r2SCAN+U predicts that CuCrO4 (Cmcm) has a mass per unit volume of 4.23 g/cm3 and an E_hull (compound itself excluded from the hull) of -36 meV/atom.
Experimentally, Na2ZnSi2O6 (Fdd2) has a density of 3.1 g/cm³ (zinc chkalovite). r²SCAN gives Na2ZnSi2O6 (Fdd2) a mass per unit volume of 3.11 g/cm3, an E_hull (compound itself excluded from the hull) of -3 meV/atom and a cohesive energy (E_coh) of 5.27 eV atom⁻¹.